First-principles data

crystal & space group & system & theory & remark & net spin within the atom's Voronoi cell [electrons] \\
\hline
4H-SiC & P6$_3$mc & Ge-for-Si substitution neighboring a vanadium-for-Si substitution, 4H polytype, charge 0, spin 1/2, on the hexagonal site of Si and the quasi-cubic site of Si, about Cs symmetry, nucleus: V with 4 C at 1.95 to 1.98 Å, part of the defect and with the most spin & r2SCAN on HSE06 geometries & - & 0.973 \\
ferroelectric orthorhombic HfO$_2$ & - & Sr-Y pair (Sr$_{\mathrm{Hf}}$–Y$_{\mathrm{Hf}}$), charge 0, spin 1/2, about C1 symmetry, nucleus: Hf with 7 O at 2.06 to 2.27 Å, 2.1 Å from the atom with the most spin & PBEsol on HSE06 geometries & a lower, rearranged state exists; the electron may be partly the host's own & -0.010 \\